crystal  space group  case  method  remark  result
tetragonal ScPO$_4$  I$\bar{4}$  biaxial ε$_∥$ = +2.4%, (001) plane  PBE  -  strain energy per atom 4.036 meV per atom; mean in-plane normal stress in the tension-positive convention 1.265 GPa
tetragonal ScTaPd$_6$  P4/mmm  +4.5% uniaxial deformation along [001]  PBEsol  -  strain energy per atom 18.65 meV per atom; σ$_{uniaxial}$ (tensile > 0) 9.094 GPa
trigonal CaZrO$_3$  P3m1  ε$_{biax}$ = +2% in the (0001) plane, all other strains zero  rigid-ion Morse (force field)  -  strain energy per atom 14.78 meV per atom; mean in-plane normal stress in the tension-positive convention 8.685 GPa
coesite (SiO$_2$)  C2/c  biaxial ε$_∥$ = -4.5%, (001) plane  non-SCC DFTB (tight binding)  -  strain energy per atom 26.23 meV per atom; mean in-plane normal stress in the tension-positive convention -9.144 GPa
rhombohedral Ta$_4$NbC$_5$  R$\bar{3}$m  -3% uniaxial deformation along [0001]  SevenNet-0 (machine-learned potential)  -  strain energy per atom 7.964 meV per atom; σ$_{uniaxial}$ (tensile > 0) -7.474 GPa
Zr6CoAl2  P-62m  +4.5% uniaxial strain along [11-20]  EAM (force field)  doubtful: it relaxed to a cell whose proportions differ from the given one's by over 8%  strain energy per atom 7.874 meV per atom; σ$_{uniaxial}$ (tensile > 0) 2.464 GPa
tetragonal FeNi$_2$  I4/mmm  biaxial ε$_∥$ = +1.6%, (001) plane  EAM (force field)  -  strain energy per atom 3.427 meV per atom; mean in-plane normal stress in the tension-positive convention 3.134 GPa
tetragonal Ru2Si3  P-4c2  -3% uniaxial strain along [001]  PBEsol  -  strain energy per atom 11.06 meV per atom; σ$_{uniaxial}$ (tensile > 0) -8.641 GPa
SrHfBi2Sb2  Aem2  +3% biaxial strain in the (100) plane, other dimensions held  PBEsol  doubtful  strain energy per atom 20.69 meV per atom
α-SnO  P4/nmm  biaxial ε$_∥$ = +3.6%, (001) plane  r²SCAN+rVV10  -  strain energy per atom 24.53 meV per atom; mean in-plane normal stress in the tension-positive convention 6.078 GPa
orthorhombic Hf$_3$ZrO$_8$  Pmm2  biaxial ε$_∥$ = -1.6%, (100) plane  PBEsol  -  strain energy per atom 6.106 meV per atom; mean in-plane normal stress in the tension-positive convention -5.493 GPa
Na2AgCuO4  Amm2  +0.5% biaxial strain in the (100) plane  SevenNet-0 (machine-learned potential)  -  strain energy per atom 0.189 meV per atom; mean in-plane normal stress in the tension-positive convention 0.399 GPa
orthorhombic CaCdZn$_2$O$_4$  Amm2  biaxial ε$_∥$ = -1.5%, (010) plane  PET-OMat-S+D3(BJ) (machine-learned potential)  -  strain energy per atom 3.641 meV per atom; mean in-plane normal stress in the tension-positive convention -2.545 GPa
monoclinic CdZn$_2$SSe$_2$  Cm  +0.5% uniaxial deformation along [100]  PBE  -  strain energy per atom 0.127 meV per atom; σ$_{uniaxial}$ (tensile > 0) 0.398 GPa
trigonal PtS$_2$  P$\bar{3}$m1  biaxial ε$_∥$ = +1.6%, (0001) plane  PET-MAD-S 1.6+D3(BJ) (machine-learned potential)  doubtful: it relaxed to a cell whose proportions differ from the given one's by over 8%  strain energy per atom 5.453 meV per atom; mean in-plane normal stress in the tension-positive convention 2.968 GPa
trigonal WMoS$_3$Se  P3m1  biaxial ε$_∥$ = -3%, (0001) plane  MACE-MPA-0+D3(BJ) (machine-learned potential)  -  strain energy per atom 33.80 meV per atom; mean in-plane normal stress in the tension-positive convention -10.46 GPa
rhombohedral Sb$_2$Se$_2$Te  R$\bar{3}$m  biaxial ε$_∥$ = +3%, (0001) plane  PBE+D3  -  strain energy per atom 12.30 meV per atom; mean in-plane normal stress in the tension-positive convention 2.204 GPa
cubic SnSi$_3$C$_4$  P$\bar{4}$3m  -3.6% strain along [111], no Poisson relaxation  PBE+D3  -  strain energy per atom 22.44 meV per atom; σ$_{uniaxial}$ (tensile > 0) -17.48 GPa
monoclinic Ge$_2$Si$_3$  C2/m  biaxial ε$_∥$ = -2.4%, (001) plane  PBEsol  doubtful  strain energy per atom 12.77 meV per atom
hexagonal In$_2$SeS  P$\bar{6}$m2  biaxial ε$_∥$ = +2%, (0001) plane  vdW-DF-C09  -  strain energy per atom 5.258 meV per atom; mean in-plane normal stress in the tension-positive convention 1.481 GPa
WMo$_3$O$_{12}$  -  sheet, uniaxial ΔL/L$_0$ = +1% along the in-plane direction orthogonal to a shortest lattice vector  PET-OMat-S (machine-learned potential)  -  strain energy per atom 1.021 meV per atom; uniaxial stress (tension positive) 1.849 N/m
orthorhombic-I HfO$_2$  -  biaxial ε$_∥$ = -0.8%, (100) plane  PBEsol  -  strain energy per atom 1.427 meV per atom; mean in-plane normal stress in the tension-positive convention -2.180 GPa
NaO  Immm  -3.6% biaxial strain in the (010) plane  PET-MAD-S 1.6+D3(BJ) (machine-learned potential)  -  strain energy per atom 12.16 meV per atom; mean in-plane normal stress in the tension-positive convention -4.528 GPa
tetragonal Ta$_2$W$_2$Mo  I4mm  biaxial ε$_∥$ = +1%, (001) plane  EAM (force field)  -  strain energy per atom 3.828 meV per atom; mean in-plane normal stress in the tension-positive convention 3.677 GPa